First-principles data

Q: What does DFT-HSE06 give for tantalum substituting for gallium (TaGa) in hexagonal GaN (charge +1, spin 1/2, about Cs symmetry, nucleus: Ga with 4 N at 1.93 to 1.97 Å, 3.28 Å from the atom with the most spin, mean of 2 alike)?
A: The quadrupole coupling eQVzz/h of ⁶⁹Ga is 12.5 MHz, the field-gradient asymmetry η is 0.49, the net spin on the atom (in its Voronoi cell) is 0.008 electrons, the net s spin on the atom (in its PAW sphere) is 0.003 electrons, the net p spin on the atom (in its PAW sphere) is 0.003 electrons and the net d spin on the atom (in its PAW sphere) is 0.001 electrons.

Task: estimate the PBEsol on HSE06 geometries result for a defect pair of sulfur substituting for oxygen and nitrogen substituting for oxygen (SO–NO) in monoclinic Ga2O3 (charge 0, spin 1/2, on the O site with 3 Ga at a mean 1.91 Å and the O site with 3 Ga at a mean 1.87 Å, about C1 symmetry, nucleus: Ga with 1 N at 1.94 Å and 5 O at 1.95 to 2.14 Å, 1.94 Å from the atom with the most spin) (remark: this charge is never the stable one).
Answer: quadrupole coupling eQVzz/h of ⁶⁹Ga -27.4 MHz and net spin on the atom (in its Voronoi cell) -0.003 electrons